Computed values

## Al8SbAs7 (space group F-43m), Ga on Al's site, an ordered alloy, on the 16e site with 3 As + 1 Sb neighbours at a mean 2.49 Å
DD-RSH-CAM results
distance from the Ga atom to its nearest neighbour, As (charge 0): 2.47 Å
displacement of the Ga atom from the lattice site (charge 0): 0.01 Å